First-principles data

compound	system	method	result
gaseous Al(OEt)2⁺	singlet, rearranged, cation of: diethoxoaluminium	ωB97X-D3(BJ)	closest Al-O distance 1.612 Å
gaseous AlO(OH)⁺	doublet, cation of: hydroxooxoaluminium	ωB97X-D3(BJ)	shortest Al–O bond length (central atom to ligand) 1.588 Å; largest Al–O separation between centre and ligand 1.705 Å; angle between two Al–O bonds 180 °
gaseous Al(OH)2⁻	singlet, anion of: dihydroxoaluminium	ωB97X-D3(BJ)	shortest Al–O bond length (central atom to ligand) 1.784 Å; largest Al–O separation between centre and ligand 1.802 Å; angle between two Al–O bonds 99 °